Calculated properties

monoclinic InGaS2 (P2_1/m, No. 11), +1.6% (010) biaxial strain; MACE-MPA-0 (machine-learned potential); min. optical phonon freq. at Γ (imag. as negative): 24.83 1/cm